DFT results

Task: estimate the DFT (PBEsol) result for randomly distributed Ar_Mo substitutional defects in Mo (molybdenum) [No. 229] (6.0 per 100 lattice sites).
Answer: closest Ar···Ar contact 2.56 Å, shortest Ar–Mo distance 2.41 Å and closest Mo···Mo contact 2.40 Å